DFT results

- unmodified HfO2(001) in the monoclinic phase, ordered monolayer of the carboxylic acid C7HF5O2 (R-COOH → RCOO* + H*, R = pentafluorophenyl, H* on a surface anion), 1.9 molecules per nm², 1 per cell: rev-vdW-DF2 (remark: this kind of calculation missed its lab check; such changes were mostly too negative; the surface may rebuild to a lower form; the reference surface relaxed to a lower form) work function shift ΔΦ on coating (vacuum-level step, excluding band bending) -0.96 eV
- SiO2(101) (α-cristobalite, 4.9 single silanols/nm²), band of the O-H stretch of hydrogen-bonded OH bonded to Si (one mode per cell) at the reacting site after the step O-HfCl3* + tBuOH → O-HfCl2(OtBu)* + HCl (earlier: HfCl4 binds at O-H and loses Cl as HCl), 1.6 nm² cell: r2SCAN+rVV10 (remark: the product may have lower forms) d_avg of the bonds involved in the stretching mode 0.985 Å, bond-projected interatomic force constant in Cartesian coordinates 38.6 eV/Å², HB length (H...O) 1.75 Å